First-principles data

InGaZnO4 in the amorphous phase, O atom (bonded to 1 In and 3 Zn; 3.28 Å from the defect) at an O vacancy (charge +2; the missing O was bonded to 1 In and 3 Zn; nearest metals Zn at 2.0 Å, Zn at 2.1 Å, In at 2.3 Å, Zn at 2.6 Å and In at 3.2 Å) by LAK on r2SCAN geometries (remark: such values missed their lab check; a learned potential made the glass) -> ¹⁷O quadrupolar coupling constant C_Q -2.61 MHz
Pt(001)/P4mm-BaTiO3(001)/Pt(001) junction in short circuit, single-domain TiO2-terminated slab at -2% biaxial misfit strain, 17 cation layers thick, fcc Pt constrained to the slab's in-plane lattice, abrupt contacts by r2SCAN+rVV10 (remark: not checked against measurements) -> through-thickness strain in the middle of the film relative to bulk strained to the same in-plane lattice -0.7 %, average out-of-plane polar cation–anion displacement in the bulk 0.20 Å
clean (111) surface of copper, reaction AlMe2(OiPr) → AlMe(OiPr)* + Me* (AlMe2(OiPr) = isopropoxodimethylaluminium) at a full inhibitor layer of acetic acid (bound by AcOH → C2H3O2* + ½ H2; 6.7 per nm²), less one molecule per cell,, A = 1.48 nm², P = 10 Pa by transition-state theory on optB88-vdW//r2SCAN+rVV10 (remark: not checked against measurements; an unconfirmed saddle; the inhibitors move aside, over an unknown barrier; with estimated vibrations) -> log10[k(250 °C)/s⁻¹] for the adsorbed precursor state reacting 2.0
amorphous sp² network of BN, one N2 molecule, at rest in the lowest-energy site of one cell, centered 3.06 Å from the nearest atom of the pristine glass, shortest N–N contact 3.09 Å by r2SCAN+rVV10 (remark: the glass is a bond-switching model; for the intact gas, which may also react with the glass) -> ω_harm of the guest (highest mode, fixed host) 2470 1/cm, 2nd highest harmonic vibrational wavenumber of the guest in the rigid glass 160 1/cm, 3rd highest harmonic vibrational wavenumber of the guest in the rigid glass 140 1/cm, 4th highest harmonic frequency of the guest (host atoms fixed) 100 1/cm, 5th highest harmonic frequency of the guest (host atoms fixed) 50 1/cm, 6th highest harmonic frequency of the guest (host atoms fixed) 40 1/cm
pristine Ru(0001) slab, band of the symmetric Ru-N stretch of N bonded to two C and two Ru (mixed with the motion of the slab's own bonds; one mode per cell) at the reacting site before the step NMe2* + H* → HNMe2 (earlier: HNMe2 dissociates at a bond to H), cell covering 1.0 square nanometres by rev-vdW-DF2 -> d_avg of the bonds involved in the stretching mode 2.135 Å
one adsorbed Mo atom at a step along the close-packed direction of Mo(110) with an alternating Mo–Sb edge by r2SCAN+rVV10 (remark: this method missed its lab check on barriers; the adatom is metastable, as it's lower once it enters or rearranges the surface; the slab's magnetism may be an artefact; the added element's arrangement is assumed) -> activation energy for adatom hopping on the upper terrace 0.604 eV, step-edge diffusion barrier (hopping along the step's foot) 0.739 eV, step-down diffusion barrier via the hopping mechanism, relative to the upper-edge site 2.927 eV, ES barrier for descent by hopping, E_saddle(step) − E_saddle(terrace) 2.323 eV, Ea for step descent by exchange (initial state at the upper step edge) 1.430 eV, ESB for descent by exchange (descent transition state relative to terrace transition state) 0.826 eV
the gas-phase dissociative ionization e⁻ + CoI(CO)2 → Co(CO)2⁺ + I + 2 e⁻ by ωB97M-V//ωB97X-D3(BJ) (remark: not checked against measurements) -> minimum energy thermochemically required for the reaction at 0 K 9.40 eV
OH-terminated α-quartz SiO2(0001) with 9.7 geminal OH groups per nm², ordered monolayer of the aminosilane C16H37NSi (O-H* + R-SiMe2(NMe2) → O-SiMe2R* + HNMe2, R = dodecyl), areal density 1.95 nm⁻², 2-molecule supercell by optB88-vdW on rev-vdW-DF2 geometries (remark: not checked against measurements) -> SAM formation energy per molecule vs the unfunctionalized surface and gas-phase precursor (negative if exothermic) -1.82 eV
gaseous Ga(SH)3, name: tris(sulfanyl)gallium by ωB97X-D3(BJ) -> zero-point vibrational energy 0.790 eV, lowest harmonic vibrational frequency 109 1/cm, highest normal-mode frequency (harmonic) 2753 1/cm
zincblende GeSi (F-43m), K incorporated on the Si sublattice by DD-RSH-CAM (remark: a charge may not be stable; a further charge may be stable) -> lowest thermodynamically stable charge state -1 e
otherwise H-covered Si(001)-2×1, reaction SiHCl3(g) → SiHCl2* + Cl* (dissociative adsorption) at the two atoms of one dimer (bare Si and bare Si), 2.36 nm² cell by r2SCAN+rVV10 -> ZPE shift of the forward reaction barrier, from the adsorbed state -0.01 eV, zero-point vibrational contribution to the energy of the activated complex, relative to the separated reactants 0.00 eV, ZPE(adsorbed state before reaction) − ZPE(separated reactants) 0.01 eV, zero-point energy correction to the reaction energy from the separated reactants to the product 0.03 eV
one Ga atom on free-standing monolayer 1T-PtS2 with one S vacancy in the upper face by r2SCAN+rVV10 (remark: not checked against measurements; a trap on the path costs more to leave; from below, a trap on the path costs more to leave) -> energy barrier for penetration through the sheet from above, measured from the landing site 1.31 eV, crossing barrier from the lower face to the upper face, with the landed adatom as initial state 0.98 eV